Calculated properties

We ran SOGGA on the (100) surface of Ba2Bi2S5 (C2/m) (11.8 Å film) and found that its conduction band minimum below the vacuum level is 2.46 eV.
When Ba3SnN (#221) is calculated with r2SCAN, the unit-cell parameter a is 5.535 Å.
When the TiGa2F8(0 1 0) surface (#12) (3.4 Å film) is calculated with HSE06, the avg. NN distance r_NN is 1.822 Å, the height difference between the highest and lowest nuclei in the film is 2.567 Å and the shortest nearest-neighbor distance is 1.802 Å.
We ran r2SCAN on the neutral V(Mg) defect in MgRh3B (#38) (30-atom cell, from the pure elements) and found that its energy of formation is 2.32 eV.